First-principles data

- Ti3C2N (P-3m1): HSEsol+SOC D(E) averaged from about 0.2 eV below to about 0.2 eV above E_F 0.164 states/eV per atom
- AgAl2LaZn (Imm2): r2SCAN D(E) averaged from about 0.2 eV below to about 0.2 eV above E_F 0.430 states/eV per atom, free-carrier plasma energy averaged over all directions 4.866 eV, direction-averaged resistivity scaling figure of merit (ρ_0λ) 14.81 10⁻¹⁶ Ω m²